Simulation summary

| formula | symmetry | theory | cell volume per atom [Å3/atom] |
|---|---|---|---|
| NbTa₂W₃ | P2/m | r2SCAN | 16.8 |